Task: estimate the DFT (r2SCAN) result for Ir<sub>2</sub>YO<sub>6</sub> (space group P-31m).
Answer: energy separation to the next valence band of the same spin 0.01 eV

Q: What does r2SCAN+U give for NiHg<sub>2</sub>TeO<sub>6</sub> (space group R-3)?
A: The energy separation to the next valence band of the same spin is 0.00 eV.

Task: estimate the r2SCAN+U result for VYNa<sub>2</sub>F<sub>8</sub> (space group Cmmm).
Answer: energy separation to the next valence band of the same spin 0.42 eV

Q: What does DFT (r2SCAN) give for Np<sub>3</sub>CsO<sub>9</sub> (space group P6/mmm)?
A: The energy separation to the next valence band of the same spin is 0.55 eV.

Q: What does r2SCAN+U give for FeCu<sub>3</sub>Li<sub>4</sub>O<sub>8</sub> (space group R-3m)?
A: The energy separation to the next valence band of the same spin is 0.00 eV.

Task: estimate the DFT (r2SCAN) result for MnBiS<sub>2</sub>Cl (space group Pnma).
Answer: energy separation to the next valence band of the same spin 0.00 eV

Q: What does r2SCAN+rVV10 give for PuLiCsCl<sub>4</sub> (space group P2<sub>1</sub>/m)?
A: The energy separation to the next valence band of the same spin is 0.00 eV.

Task: estimate the DFT (r2SCAN) result for RuGdO<sub>4</sub> (space group C2/c).
Answer: energy separation to the next valence band of the same spin 0.05 eV